DFT results

Within r2SCAN+D4, TaSeS [P3m1] is found to have a total magnetic moment per atom of 0.0 Bohr magnetons per atom.

Within r2SCAN, LaPt$_3$ [Pm$\bar{3}$m] is found to have a total magnetic moment per atom of 0.0 Bohr magnetons per atom.

Within HSE06, TeO$_2$ [P2$_1$/c] is found to have a total magnetic moment per atom of 0.0 Bohr magnetons per atom.

CdAu2O4 [I41/a] was studied in r2SCAN, where its total magnetic moment per atom equals 0.0 Bohr magnetons per atom.

Within r2SCAN+rVV10, GaSi$_3$P$_4$ [P4$_3$32] is found to have a total magnetic moment per atom of 0.0 Bohr magnetons per atom.

Hg$_3$Ga$_2$Te$_5$Br$_2$ [Amm2] was studied in r2SCAN+rVV10, where its total magnetic moment per atom equals 0.0 Bohr magnetons per atom.

Ba$_2$Pb [Pnma] was studied in HSE06, where its total magnetic moment per atom equals 0.0 Bohr magnetons per atom.

ThMn$_2$B$_6$ [Immm] was studied in r2SCAN, where its total magnetic moment per atom equals 0.0 Bohr magnetons per atom.

Rb$_7$CaLu$_6$F$_{27}$ [R3] was studied in r2SCAN, where its total magnetic moment per atom equals 0.0 Bohr magnetons per atom.

VP$_3$ [Pnma] was studied in r2SCAN, where its total magnetic moment per atom equals 0.0 Bohr magnetons per atom.

Within r2SCAN+rVV10, CsSbSCl2 [Cm] is found to have a total magnetic moment per atom of 0.0 Bohr magnetons per atom.

Li$_3$S$_2$ [P2$_1$/c] was studied in r2SCAN, where its total magnetic moment per atom equals 0.0 Bohr magnetons per atom.

Within r2SCAN, TiGeTe [P4/nmm] is found to have a total magnetic moment per atom of 0.0 Bohr magnetons per atom.

Within r2SCAN, SrCa$_3$N$_2$Br$_2$ [Pm] is found to have a total magnetic moment per atom of 0.0 Bohr magnetons per atom.

Within r2SCAN, Ba(N$_3$)Br [P4/nmm] is found to have a total magnetic moment per atom of 0.0 Bohr magnetons per atom.

Within r2SCAN, LaRhGe [I4$_1$md] is found to have a total magnetic moment per atom of 0.0 Bohr magnetons per atom.

Within r2SCAN, B$_2$TeO$_6$ [P2$_1$/c] is found to have a total magnetic moment per atom of 0.0 Bohr magnetons per atom.

Ba$_2$Ti$_2$SiO$_8$ [Pc] was studied in r2SCAN, where its total magnetic moment per atom equals 0.0 Bohr magnetons per atom.

Within r2SCAN, GaAl [P6$_3$/mmc] is found to have a total magnetic moment per atom of 0.0 Bohr magnetons per atom.

Within r2SCAN+rVV10, La$_5$Ge$_3$P [P6$_3$/mcm] is found to have a total magnetic moment per atom of 0.0 Bohr magnetons per atom.

NaRaI$_3$ [Pnma] was studied in r2SCAN, where its total magnetic moment per atom equals 0.0 Bohr magnetons per atom.

ScZrC$_2$ [R$\bar{3}$m] was studied in r2SCAN, where its total magnetic moment per atom equals 0.0 Bohr magnetons per atom.

Within r2SCAN, KSbO$_2$ [C2/c] is found to have a total magnetic moment per atom of 0.0 Bohr magnetons per atom.

Li$_2$Be$_3$Si [P312] was studied in r2SCAN, where its total magnetic moment per atom equals 0.0 Bohr magnetons per atom.

Within r2SCAN, LuGeF$_7$ [P2$_1$2$_1$2$_1$] is found to have a total magnetic moment per atom of 0.0 Bohr magnetons per atom.

Within r2SCAN, BaOs$_4$Bi$_{12}$ [Im$\bar{3}$] is found to have a total magnetic moment per atom of 0.0 Bohr magnetons per atom.

Within r2SCAN, MgPtF$_6$ [R$\bar{3}$] is found to have a total magnetic moment per atom of 0.0 Bohr magnetons per atom.

LiTiNb2In2 [P4mm] was studied in r2SCAN, where its total magnetic moment per atom equals 0.0 Bohr magnetons per atom.

Li$_3$Ca$_4$RhN$_4$ [Cmmm] was studied in r2SCAN, where its total magnetic moment per atom equals 0.0 Bohr magnetons per atom.

Within r2SCAN+rVV10, Li$_8$Sb$_3$ [Immm] is found to have a total magnetic moment per atom of 0.0 Bohr magnetons per atom.

Within r2SCAN, Sc$_3$Tc [P4/mmm] is found to have a total magnetic moment per atom of 0.0 Bohr magnetons per atom.

Within r2SCAN+rVV10, ZnAlSbSe [Pmm2] is found to have a total magnetic moment per atom of 0.0 Bohr magnetons per atom.